Computed values

With r2SCAN+rVV10, we obtain for full-Heusler SnMnRh$_2$ an energy of formation of -0.62 eV per atom.

With r2SCAN+D4, we obtain for lanthanum sulfide (No. 62) an energy of formation of -2.55 eV per atom. In experiments on it, the formation enthalpy is -1184.1 kJ/mol (rhomb, 298 K).

With r2SCAN+rVV10, we obtain for BiMnSe2Br (R3m) an energy of formation of -0.75 eV per atom.

Calculations on BaHgO2 (P63/mmc) with r2SCANh yield an energy of formation of -1.73 eV per atom.

Calculations on Cd$_4$Sr (No. 139) with DFT-r2SCAN yield an energy of formation of -0.24 eV per atom.

Calculations on tin (No. 64) with DFT-r2SCAN yield an energy of formation of 0.09 eV per atom. In experiments on Sn (grey, Fd-3m), the formation enthalpy is -2.1 kJ/mol (relative to white Sn).

Calculations on SnNi$_2$Hf$_2$ (No. 31) with DFT-r2SCAN yield an energy of formation of -0.49 eV per atom.

Calculations on LaAlN2 (P4/nmm) with r2SCAN+rVV10 yield an energy of formation of -1.56 eV per atom.